Calculated properties

Formula  Symmetry  Case  Functional  Remark  Result
AlGaNP  #31  -  r2SCAN  -  V/N 15 Å3/atom
Li₂Cu intermetallic  #123  in the unit cell of Ag₂Cu  HSE06  -  density of electronic states g(E) within roughly 0.2 eV on either side of the Fermi level 0.319 states/eV per atom
ordered ZrS₁.₅Se₀.₅  #6  -  r²SCAN+rVV10  -  directionally averaged hole effective mass (harmonic mean) 0.742 m0
GeSe₂  #186  biaxially strained by -4.5% in the (0001) plane, cell otherwise fixed  rVV10  doubtful: it relaxed to a cell whose proportions differ from the given one's by over 8%; without LO-TO splitting  maximum zone-center phonon frequency (no LO-TO splitting) 262 cm⁻¹